DFT results

At the r2SCAN meta-GGA level, cleavage through a sheet of Ta on Mo sites in the (001) plane of MoSi2 in I4/mmm (C11b structure, 2.44 Ta per nm² or 1 per 4 primitive cells of the plane, neutral cell, cut between atomic planes 1.33 Å apart, with Si outermost on both sides) shows a rigid separation energy (at a rigid opening of 0.25 Å) of 0.390 J/m², a rigid separation energy (at a rigid opening of 0.45 Å) of 1.012 J/m², a rigid separation energy (at a rigid opening of 0.58 Å) of 1.460 J/m², a rigid separation energy (at a rigid opening of 0.65 Å) of 1.704 J/m², a rigid separation energy (at a rigid opening of 0.9 Å) of 2.533 J/m² and a rigid separation energy (at a rigid opening of 1.4 Å) of 3.810 J/m².